Task: estimate the r²SCAN+SOC result for SrCa$_{3}$Rh$_{2}$Ag$_{2}$N$_{2}$ in Fmmm.
Answer: formation energy from the elements -0.58 eV atom⁻¹

Task: estimate the DFT (r2SCAN) result for In substituting for Sb (site 2 of 3) in hexagonal Sb2Te in P-3m1 (1 in 24) (remark: doubtful: it includes the strain energy of another functional's geometry).
Answer: substitutional energy -0.68 eV